Computed values

Crystal & Symmetry & Functional & Remark & Formation energy [eV atom⁻¹] \\
\hline
CrPt6Mn & P4/mmm & revTPSS & - & -0.31 \\
Ni$_2$Ag$_3$Cu$_2$ & C2/m & TM & doubtful: it includes the strain energy of another functional's geometry & 0.17 \\
ordered Ge$_{0.5}$Sn$_{0.5}$PbC & I$\bar{4}$m2 & PBEsol & - & 0.99 \\
Zr$_2$CoSb & P2$_1$/m & PET-OMat-S (machine-learned potential) & - & -0.56 \\
PtPdSi$_2$ & Fm$\bar{3}$m & RPA@r2SCAN & doubtful: it includes the strain energy of another functional's geometry & -0.18 \\
Ta4Mn & I4/m & PET-OMat-S (machine-learned potential) & - & -0.07 \\
ordered PbS$_{0.375}$Se$_{0.5}$Te$_{0.125}$ & P4/mmm & PET-OMat-S (machine-learned potential) & - & -0.52 \\
PdAg$_2$Sn$_4$ & C2/m & HSE06 & - & -0.15 \\